Calculated properties

amorphous InGaZnO4 (cooled at 270 K/ps), Zn atom (bonded to 4 O; 3.24 Å from the defect) at an O vacancy holding one H (charge +1; as H on metal; the missing O was bonded to 2 In and 2 Zn; nearest metals Zn at 2.0 Å, Zn at 2.0 Å, In at 2.1 Å, Zn at 3.2 Å and Ga at 3.3 Å) | HSE06 on r²SCAN geometries (remark: such values missed their lab check; a learned potential made the glass; includes a lasting rearrangement of the glass) | electric quadrupole interaction constant C_Q(⁶⁷Zn): 13.3 MHz
zinc-blende AsIn in F-43m, #216, hydrogen at an interstitial site (Hᵢ), net charge +1 e | PBEsol | d(H–As) to the closest As atom: 1.55 Å | d(H–In) to the closest In atom: 2.12 Å | hydrogen–indium separation for the 2nd through 4th closest neighboring indium atoms: 3.34 Å